{"compound": "Ge(100)-(2×1), with one H on each dimer atom", "system": "surface Ge atom (bonded to 3 Ge, and to Ru of the adsorbate; 1.2 Å below the adsorbate-free surface's top heavy atom; one of 2 alike) beside reacted RuO4 (split into GeHO3Ru (with GeH from the slab, on Ge) and O (on Ge)), coverage 0.78 per nm²", "method": "r2SCAN on r2SCAN+rVV10 geometries", "remark": "other products may be lower", "ground-state QTAIM charge of Ge [e]": 0.14, "Bader charge on core-ionised Ge, counting the hole's positive charge [e]": -0.21, "range of initial-state Ge 3d5/2 core-level shifts among like atoms (max − min) [eV]": 0.06}
{"compound": "amorphous gallium zinc oxide with an atomic Ga:Zn ratio of 1:5", "system": "O atom (neighbours Ga at 1.88 Å (which has 4 O), Zn at 1.99 Å (4 O), Zn at 2.00 Å (4 O), Zn at 2.08 Å (5 O)), quenched structure 5, no defects", "method": "r2SCAN", "remark": "not checked against measurements; a learned potential made the glass", "initial-state contribution to the O 1s binding energy shift from the average over O atoms in the defect-free film [eV]": 0.35}